DFT results

WC run on Na2PtO3 (space group Fddd, No. 70), (001) in-plane biaxial strain of -3% (remark: doubtful) finished: mean electron effective mass = 1.80 m_e
PBEsol+U run on PIN (space group P4/mmm, No. 123) finished: mean electron effective mass = 0.42 m_e
r2SCAN meta-GGA run on ScSb2FeO6 (space group R3m, No. 160) (remark: doubtful) finished: mean electron effective mass = 3.10 m_e
LAK run on Y4O4SeTe (space group C2/m) finished: mean electron effective mass = 2.40 m_e
AM05 run on Rb12IClBr10 (space group C2/m, No. 12) finished: mean electron effective mass = 0.34 m_e
DFT-LDA run on Pb2ZrTiO6 (space group I4/m) (remark: doubtful) finished: mean electron effective mass = 0.77 m_e
DFT (PBE) run on defect chalcopyrite zinc selenogallate (space group I-4, No. 82), (001) in-plane biaxial strain of +2% finished: mean electron effective mass = 0.13 m_e
DFT-LDA run on CdZn4S5 (space group I-4m2), on the lattice of CdZn4Se5 finished: mean electron effective mass = 0.12 m_e
GLLB-SC run on wurtzite aluminium phosphide (space group P63mc, No. 186) finished: mean electron effective mass = 0.34 m_e
vdW-DF-cx run on Rb3PBr6 (space group Fm-3m, No. 225) finished: mean electron effective mass = 0.47 m_e
DFT-LDA run on InAlO3 (space group Cm) finished: mean electron effective mass = 0.27 m_e
r2SCAN meta-GGA run on MgSc2GeO6 (space group P21/c, No. 14), at a pressure of 10 GPa finished: mean electron effective mass = 1.90 m_e
DFT (PBE) run on TlInClBr (space group P4mm, No. 99), uniaxial [001] strain of -1% finished: mean electron effective mass = 0.25 m_e
PBE+D3(BJ) run on ordered GaTe0.25Se0.5S0.25 (space group P3m1, No. 156) finished: mean electron effective mass = 0.12 m_e
DFT (PBE) run on half-Heusler TaFeSb (space group F-43m, No. 216), uniaxial [110] strain of +3% finished: mean electron effective mass = 0.35 m_e
PBE+D3(BJ) run on WMoS2Se2 (space group P-3m1), -0.5% uniaxial strain along [1-100] (remark: doubtful) finished: mean electron effective mass = 0.63 m_e